First-principles data

According to DFT-PBEsol, the neutral scandium vacancy (site 1 of 2) in Sc3Hf2ZrN6 (C2/m, monoclinic) (36-atom cell, from the pure elements) has a ΔEf of 4.44 eV.
At the DFT-HSE06 level, the neutral antimony vacancy (5-fold site) in Hf2SnSb3 (P-4m2, tetragonal) (24-atom cell, from the pure elements) (remark: doubtful: it includes the strain energy of another functional's geometry) shows a ΔEf of 2.56 eV.
According to DFT (LDA), a neutral sulfur-on-tellurium antisite (site 2 of 3) in WMo3S2Te6 (Pmm2, orthorhombic) (24-atom cell, from the pure elements) (remark: doubtful: it includes the strain energy of another functional's geometry) has a ΔEf of -0.74 eV.
At the DFT-PBEsol level, a neutral iron-on-antimony antisite in filled skutterudite EuFe4Sb12 (34-atom cell, from the pure elements) (remark: not the ground state; doubtful) shows a ΔEf of 2.29 eV.
According to PET-OMat-S (machine-learned potential), a neutral rubidium-on-calcium antisite in Rb2CaCl2I2 (I4/mmm, tetragonal) (35-atom cell, from the pure elements) has a ΔEf of 2.79 eV.
According to BEEF-vdW, the neutral yttrium self-interstitial in Y3RhSi3 (P-1, triclinic) (28-atom cell, from the pure elements) (remark: doubtful: it includes the strain energy of another functional's geometry) has a ΔEf of 4.18 eV.
According to DFT-HSE06, a neutral C vacancy in TiMnGaC (P-6m2) (32-atom cell, from the pure elements) (remark: doubtful: it includes the strain energy of another functional's geometry) has a ΔEf of 0.89 eV.
According to mBEEF, the neutral tantalum vacancy in Ta2W2MoRu5 (P2/m, monoclinic) (30-atom cell, from the pure elements) (remark: doubtful: it includes the strain energy of another functional's geometry) has a ΔEf of 2.08 eV.
At the MACE-MPA-0 (machine-learned potential) level, a neutral Al-on-Zr antisite in ZrIrCuAl (F-43m) (32-atom cell, from the pure elements) shows a ΔEf of 0.09 eV.
At the DFT-HSE06 level, the neutral sulfur vacancy in Mg3Cd3STe5 (P3m1, trigonal) (48-atom cell, from the pure elements) (remark: doubtful: it includes the strain energy of another functional's geometry) shows a ΔEf of 2.84 eV.
At the DFT (LDA) level, the neutral carbon vacancy in Y2FeZnC (P4/mmm, tetragonal) (30-atom cell, from the pure elements) (remark: doubtful: it includes the strain energy of another functional's geometry) shows a ΔEf of 2.18 eV.
According to DFT-PBEsol, a neutral germanium-on-tin antisite in SnGe10Si (P3m1, trigonal) (48-atom cell, from the pure elements) has a ΔEf of -0.25 eV.
At the DFT-HSE06 level, the neutral aluminum vacancy (site 1 of 2) in Ga2AlAs3 (R3, rhombohedral) (48-atom cell, from the pure elements) (remark: doubtful: it includes the strain energy of another functional's geometry) shows a ΔEf of 4.85 eV.
At the DFT-r2SCAN level, a neutral indium-on-strontium antisite in SrPt2ZnIn (I-4m2, tetragonal) (25-atom cell, from the pure elements) shows a ΔEf of 2.07 eV.
According to SOGGA, a neutral Bi vacancy in LaBiTe (Pnma) (24-atom cell, from the pure elements) (remark: doubtful: it includes the strain energy of another functional's geometry) has a ΔEf of 1.86 eV.
According to BLYP, a neutral Pd vacancy in Na2PdO3 (C2/m) (36-atom cell, from the pure elements) (remark: doubtful: it includes the strain energy of another functional's geometry) has a ΔEf of 5.42 eV.